Formula; Space group; System; Method; Shortest C–Sb bond length, q = -2 [Å]; off-center distance of the C dopant, charge state -2 [Å]
rhombohedral Sb₂Te₃; R3̄m; point defect C_Te, Wyckoff 6c, CN = 3 (Sb), d_avg = 3.00 Å; r2SCAN+rVV10; 2.13; 0.84